DFT results

In2Ti2O7 (C2/m), -2% biaxial strain in the (001) plane | DFT (PBEsol) | energy difference ΔE with respect to the unstrained lattice: 7.507 meV atom⁻¹ | mean biaxial stress (tension positive): -4.302 GPa
scheelite LuNbO4 (No. 88) | DFT (PBEsol) | volume per atom: 12 Å³ per atom
NaZrPO5 (C2/c), +3.6% biaxial strain in the (001) plane | DFT (r2SCAN) | longest P bond length in the first coordination shell: 1.549 Å | perpendicular strain ε⊥ along the (001) normal: -2.573 %
tetragonal CaAgAsS4 (No. 82), 78% unlike-species pairs, I-4 ordering | DFT (r2SCAN) (remark: doubtful: the cells may differ in a second way, such as a distortion that only some of them made, so their differences needn't come from the stated change) | energy difference ΔE with respect to the I-4 arrangement having 100% dissimilar-atom pairs: -20.55 meV atom⁻¹
trigonal CuAlF6 (No. 147) | hybrid DFT (HSE06) (remark: doubtful) | maximum atom-resolved spin moment: 1.234 μ_B
α-As, uniaxially strained by +2% along [1-100] | r²SCAN+D3(BJ) | lowest Γ-point phonon frequency excluding acoustic modes (imaginary reported as negative): 169.9 cm-1
tetragonal TaWCo4Al2 (No. 123) | WC | D(E) averaged from about 0.2 eV below to about 0.2 eV above EF: 0.784 states/eV per atom | spin polarization P close to the Fermi level: -41.49 % | maximum atom-resolved spin moment: 0.894 μ_B
scheelite-type CaSeO4 | HSE06@PBE | calculated smallest direct gap: 5.505 eV